Simulation summary

Within r²SCAN+rVV10, one NH3 molecule in a-GeSe<sub>2</sub> (at one supercell's bottleneck, with a closest H–Se contact of 2.45 Å and its centre 2.56 Å from the nearest atom of the empty host) (remark: a learned potential made the glass; a lower path may be missing) is found to have a hop distance over the barrier of 1.1 angstrom, a largest shift in position of a glass atom from before to after the hop of 1.2 angstrom, an activation energy for that single hop out of the shallower well (coarser computational settings) of 0.30 eV and a single-hop migration barrier from the deeper site (coarser settings) of 0.38 eV. Within r²SCAN+rVV10, one N2 molecule in a-GeO<sub>2</sub> (at one cell's bottleneck, in a ring of 11 Ge and 11 O atoms, centred 1.72 Å from the nearest atom of the undisturbed glass, closest contact N to O 2.57 Å) (remark: a learned potential made the glass; the top is approximate, as no saddle converged) is found to have a hop distance over the barrier of 4.5 angstrom, a largest shift in position of a glass atom from before to after the hop of 1.0 angstrom, an activation energy for that single hop out of the shallower well (coarser computational settings) of 0.43 eV and a single-hop migration barrier from the deeper site (coarser settings) of 0.99 eV. One H2O molecule in a-La<sub>2</sub>Si<sub>2</sub>O<sub>7</sub> (at one cell's bottleneck, in a ring of 2 La, 3 Si and 5 O atoms, centred 1.6 Å from the nearest atom of the undisturbed glass, closest contact H to O 1.39 Å) was studied in r²SCAN+rVV10 (remark: a learned potential made the glass; bonds of the glass change; for the intact gas, which may also react with the glass; a lower path may be missing), where its hop distance over the barrier equals 2.4 angstrom, its largest shift in position of a glass atom from before to after the hop equals 0.9 angstrom, its activation energy for that single hop out of the shallower well (coarser computational settings) equals 0.24 eV and its single-hop migration barrier from the deeper site (coarser settings) equals 1.01 eV. Within r²SCAN+rVV10, one Xe atom in a-GeS<sub>2</sub> (at one supercell's bottleneck, with a closest Xe–S contact of 3.29 Å and its centre 1.48 Å from the nearest atom of the empty host) (remark: a learned potential made the glass; the barrier is only a lower bound for its path; the top is approximate, as no saddle converged) is found to have a hop distance over the barrier of 2.2 angstrom, a largest shift in position of a glass atom from before to after the hop of 1.1 angstrom, an activation energy for that single hop out of the shallower well (coarser computational settings) of 0.01 eV and a single-hop migration barrier from the deeper site (coarser settings) of 0.16 eV. Within r²SCAN+rVV10, one Ar atom in a-LaAlO<sub>3</sub> (at one cell's bottleneck, in a ring of 1 Al, 3 La and 4 O atoms, centred 1.14 Å from the nearest atom of the undisturbed glass, closest contact Ar to O 2.52 Å) (remark: a learned potential made the glass; bonds of the glass change) is found to have a hop distance over the barrier of 5.3 angstrom, a largest shift in position of a glass atom from before to after the hop of 1.1 angstrom, an activation energy for that single hop out of the shallower well (coarser computational settings) of 0.67 eV and a single-hop migration barrier from the deeper site (coarser settings) of 1.66 eV. One Kr atom in amorphous Sc2O3 (at one cell's bottleneck, in a ring of 5 Sc and 5 O atoms, centred 1.99 Å from the nearest atom of the undisturbed glass, closest contact Kr to O 2.43 Å) was studied in r²SCAN+rVV10 (remark: a learned potential made the glass; bonds of the glass change; a lower path may be missing), where its hop distance over the barrier equals 2.5 angstrom, its largest shift in position of a glass atom from before to after the hop equals 1.3 angstrom, its activation energy for that single hop out of the shallower well (coarser computational settings) equals 0.27 eV and its single-hop migration barrier from the deeper site (coarser settings) equals 2.10 eV. One Ar atom in a-MgSiO<sub>3</sub> (at one cell's bottleneck, in a ring of 3 Mg, 3 Si and 6 O atoms, centred 2.03 Å from the nearest atom of the undisturbed glass, closest contact Ar to O 2.45 Å) was studied in r²SCAN+rVV10 (remark: a learned potential made the glass; bonds of the glass change; one of the path's saddles is unconfirmed, so the barrier may be too low; a lower path may be missing), where its hop distance over the barrier equals 5.6 angstrom, its largest shift in position of a glass atom from before to after the hop equals 1.2 angstrom, its activation energy for that single hop out of the shallower well (coarser computational settings) equals 1.08 eV and its single-hop migration barrier from the deeper site (coarser settings) equals 2.68 eV. One triplet O2 molecule in a-Ta<sub>2</sub>O<sub>5</sub> (at one supercell's bottleneck, with a closest O–O contact of 2.29 Å and its centre 2.19 Å from the nearest atom of the empty host) was studied in r²SCAN+rVV10 (remark: a learned potential made the glass; bonds of the glass change; the search can miss sites where the gas takes an electron or reacts; the gas only turns or shifts at the saddle; the top is approximate, as no saddle converged), where its hop distance over the barrier equals 0.4 angstrom, its largest shift in position of a glass atom from before to after the hop equals 2.4 angstrom, its activation energy for that single hop out of the shallower well (coarser computational settings) equals 0.49 eV and its single-hop migration barrier from the deeper site (coarser settings) equals 1.30 eV. One H2 molecule in amorphous Y2Si2O7 (at one cell's bottleneck, in a ring of 3 Y, 2 Si and 5 O atoms, centred 1.8 Å from the nearest atom of the undisturbed glass, closest contact H to O 1.93 Å) was studied in r²SCAN+rVV10 (remark: a learned potential made the glass; bonds of the glass change), where its hop distance over the barrier equals 4.3 angstrom, its largest shift in position of a glass atom from before to after the hop equals 0.3 angstrom, its activation energy for that single hop out of the shallower well (coarser computational settings) equals 0.26 eV and its single-hop migration barrier from the deeper site (coarser settings) equals 1.53 eV. One Ar atom in a-As<sub>2</sub>Se<sub>3</sub> (at one cell's bottleneck, in a ring of 6 As and 5 Se atoms, centred 2.1 Å from the nearest atom of the undisturbed glass, closest contact Ar to As 3.09 Å) was studied in r²SCAN+rVV10 (remark: a learned potential made the glass; the top is approximate, as no saddle converged), where its hop distance over the barrier equals 5.3 angstrom, its largest shift in position of a glass atom from before to after the hop equals 1.3 angstrom, its activation energy for that single hop out of the shallower well (coarser computational settings) equals 0.38 eV and its single-hop migration barrier from the deeper site (coarser settings) equals 0.67 eV. One N2 molecule in a-SiOₓ (x = 1.5, Si<sub>44</sub>O<sub>66</sub> model) (at one cell's bottleneck, in a ring of 10 Si and 9 O atoms, centred 2.48 Å from the nearest atom of the undisturbed glass, closest contact N to O 2.71 Å) was studied in r²SCAN+rVV10 (remark: the glass is a bond-switching model), where its hop distance over the barrier equals 4.9 angstrom, its largest shift in position of a glass atom from before to after the hop equals 0.2 angstrom, its activation energy for that single hop out of the shallower well (coarser computational settings) equals 0.11 eV and its single-hop migration barrier from the deeper site (coarser settings) equals 0.34 eV.